Within r2SCAN+rVV10, AlEt3 adsorbed on hydroxylated monoclinic HfO2(001), with 7.6 bridging OH per nm² (coverage 0.95 per nm², intact) is found to have a d_min(Al_ads-O_surf) of 1.88 Å and a largest Δd(Al-C) on adsorption of 0.050 Å.